{"formula": "Os-doped 2H-WS2 (P63/mmc) with 4.17% of W sites substituted (7.7×10²⁰ cm⁻³)", "case": "bulk, supercell with neutral dopants, fixed undoped r2SCAN+rVV10 lattice, Wyckoff site symmetry mm2, spin-orbit coupling omitted", "xc": "r2SCAN on r2SCAN+rVV10 geometries", "remark": "not checked against measurements; the valence band edge is ill-defined", "average energy above the valence band maximum of the Os d level in the conduction band [eV]": 1.35, "conduction-band Os d-level bottom (VBM set to zero) [eV]": 1.09, "maximum energy of the Os d band within the conduction band (VBM = 0) [eV]": 1.50, "degree of filling of the Os d-derived band lying in the conduction band [%]": 0.0, "Os weight (Os d level in CB) [%]": 33}